First-principles data

trigonal Pt2Mo2Se5Te3 (P3m1) / r2SCAN+rVV10 (remark: without LO-TO splitting) / highest zone-center phonon frequency 260 cm⁻¹
orthorhombic CdHgSeTe (Pmn21), on the lattice of HgZnSeTe / GGA-PBEsol (remark: doubtful: the gap is so narrow that the bands may be crossed or inverted) / theoretical smallest direct gap 0.055 eV
hexagonal AuSrAs (P-6m2), at 0.5 GPa / GGA-PBEsol / density of states within about 0.2 eV of the Fermi level 0.161 states/eV per atom
hexagonal Ag3Pd (P63/mmc) / EAM (force field) / volume 16.5 Å³ per atom